Simulation summary

* SiOCH model surface of methylated a-SiO₂ (2.8 Si-CH₃/nm², 1.4 OH/nm²), reaction C4H10O3P* + H2 → BuPO3H2 + H* at a full inhibitor layer of butylphosphonic acid (bound by BuPO3H2 + OH* → PC4H10O3* + H2O; 0.7 per nm²), at a gas pressure of 10 Pa, in a 1.45 nm² simulation cell: transition-state theory on ωB97M-V//r²SCAN+rVV10 (remark: r2SCAN+rVV10 missed its lab check on layers' densities and losses; one patch of a glass that a learned potential made; the slab may have a lower form) log₁₀ of the net reaction rate per surface site (s⁻¹) at 150 °C, side reactions ignored -19.9, log₁₀ of the net reaction rate per surface site (s⁻¹) at 250 °C, side reactions ignored -15.7, log₁₀ of the net reaction rate per surface site (s⁻¹) at 350 °C, side reactions ignored -12.9, log₁₀ of the net reaction rate per surface site (s⁻¹) at 450 °C, side reactions ignored -10.8
* gaseous AlHBr⁺, singlet, cation of: bromohydridoaluminium: ωB97X-D3(BJ) Hirshfeld charge on Al 0.95 e, Hirshfeld charge on H -0.02 e, Hirshfeld charge on Br 0.08 e
* dissociation of adsorbed SiBrI into adsorbed SiI and Br on Si/Ti-terminated C54 TiSi₂(131) (a < b < c setting): harmonic transition-state theory on RPBE//rev-vdW-DF2 (remark: a bond is so stretched that an adsorbate may be little more than its pieces; the barrier may be far too high, as the path may not begin at the reactant's lowest pose; the saddle is mainly another motion than the bond's breaking) log10 of the forward rate constant in s⁻¹ at 200 °C 4.8, log10 of the forward rate constant in s⁻¹ at 300 °C 6.2, log10 of the forward rate constant in s⁻¹ at 400 °C 7.1
* hydroxylated α-Al₂O₃(0001) (15.3 nm⁻² bridging OH) with 0.7 nm⁻² of the OH exchanged for F, 1.37 nm² surface cell: HSE06//r²SCAN+rVV10 surface-modification-induced change in vacuum level relative to the electrostatic potential at the slab center 0.15 eV
* Ca adatom on free-standing graphene with a hexavacancy (one six-membered ring missing) whose 6 rim atoms are replaced by O: HSE06+rVV10 on r²SCAN+rVV10 geometries (remark: the same calculation in r2SCAN+rVV10 missed its lab check) maximum binding energy over all sites, relative to the free atom (positive = bound) 1.65 eV, energy change from an adatom on the pristine sheet to the most stable site -0.75 eV
* low-density amorphous structure of InGaZnO₄ at 4.75 grams per cubic centimetre, Zn atom (neighbours O at 1.94, 1.96, 2.00 and 2.21 Å; nearest metal Ga at 3.08 Å; 2.61 Å from the defect) at interstitial H (charge +1; as a hydroxyl; nearest metals Zn at 2.6 Å, In at 2.6 Å, In at 2.7 Å, Ga at 3.3 Å and Ga at 3.6 Å): r2SCAN (remark: such values missed their lab check; a learned potential made the glass; includes a lasting rearrangement of the glass; the sign means little, as η is near 1) zinc-67 quadrupolar coupling C_Q -14.4 MHz, η (EFG) 0.99
* Ruddlesden-Popper Sr₄Ti₃O₁₀ with 1 Sr replaced by La and 1 Ti replaced by Al per 2 formula units, lowest arrangement found, stress-free, space group C2, the ideal Ruddlesden-Popper cell's axes a ≤ b, single domain at 0 K and fixed strain: r²SCAN+rVV10 with PBEsol's Born charges and ε∞ (remark: this method missed its lab check; functionals disagree over twofold along one direction; the soft mode is very sensitive to the pseudopotentials) mean static relative permittivity 92.8, static dielectric constant ε0 in the a direction 159, static dielectric tensor component εbb 92.1, c-axis static dielectric constant 27.8
* gaseous MoBr5⁺, singlet, cation of: molybdenum pentabromide: PBE0-D3(BJ)//ωB97X-D3(BJ) (remark: a ground state's spin is unsure) ΔE_elec(triplet − singlet) 0.24 eV
* cubic copper (Fm3̄m, #225), self-supporting film (orientation (110), thickness 0.76 nm), 6-atomic-layer slab, ordered O adsorption on the top side at a coverage of 5.5 × 10¹⁴ atoms/cm², conduction along [001] at 300 K: r2SCAN (remark: not checked against measurements) width-normalized ballistic conductance 6.30 G₀/nm, area-specific ballistic conductance G_bal/A 0.643 ×10¹⁵ S/m², ratio of ballistic conductance per cross-sectional area to that of the bulk 0.581, conductivity ratio σ/σ_bulk assuming equal, constant relaxation times 0.284, ballistic conductance normalized to the clean-film value in the same crystallographic direction 0.612
* m-hafnium dioxide, Ti interstitial, charge -1, spin 1/2, about C1 symmetry, nucleus: Hf with 7 O at 2.03 to 2.27 Å, 5.09 Å from the atom with the most spin: r²SCAN on HSE06 geometries (remark: hardly checked against measurements for such a metal; the orbital term is left out, and may be large; the isotropic part lacks core polarization) isotropic component of the ¹⁷⁷Hf hyperfine tensor 7.81 MHz, axial part (A∥ − A_iso)/2 of the ¹⁷⁷Hf hyperfine tensor -0.22 MHz
* gas-phase dissociative electron attachment e⁻ + TeMe(NCO) → TeMe + NCO⁻: B2GP-PLYP-D3(BJ)//ωB97X-D3(BJ) (remark: not checked against measurements) thermochemical threshold Eth(0 K) -0.94 eV
* ZrO₂ with the monoclinic P21/c structure and 37.5% cationic substitution by Sn, relaxed lattice parameters and positions (zero stress), one Zr₂₀Sn₁₂O₆₄ SQS, no configurational averaging: LDA (remark: the monoclinic phase is strongly distorted) average low-frequency dielectric constant at constant strain 20.2, ε_min^S (static, smallest principal value) 15.2, intermediate principal value of the clamped static dielectric tensor 19.7, ε_max^S (static, largest principal value) 25.7
* pristine cobalt (0001) substrate, S atom (in C2H5S; bonded to C, and to 3 Co of the surface) of the adsorbed product of the step EtSH → SEt* + H* (EtSH dissociates at a bond to H), areal coverage of 1.19 per square nanometer: r²SCAN ΔSCF on r²SCAN+rVV10 geometries (remark: its lab check passed, but had no case like this; the product may have lower forms) sulfur 2p3/2 electron binding energy below the Fermi level after calibration against a single experimental peak 162.11 eV
* SiGe (F-43m) at 6.25% Al occupancy of the Ge site (1.5×10²¹ Al atoms per cm³), long-range-ordered alloy, regularly spaced neutral dopants, constrained to the pristine r2SCAN cell, no SO coupling: r2SCAN (remark: not checked against measurements) free-hole-to-acceptor ratio p/NA 1
* clean NiAl(110) slab, F atom (in CF; bonded to C) of reacted CF2 (split into CF (on Al and Ni) and F (on Al)), areal coverage of 1.08 per square nanometer: RPBE ΔSCF on r²SCAN+rVV10 geometries (remark: its lab check passed, but had no case like this; other products may be lower) fluorine 1s electron binding energy below the Fermi level after calibration against a single experimental peak 684.89 eV
* bcc Mo Σ5 (001) twist grain boundary containing Re, solute coverage of one atom per 0.99 nm²: PBEsol (remark: only its sign in r2SCAN was checked against measurements) Δ(2γ_int) per solute atom in the Rice-Wang model, solute in the as-cleaved position (negative = embrittling) 0.44 eV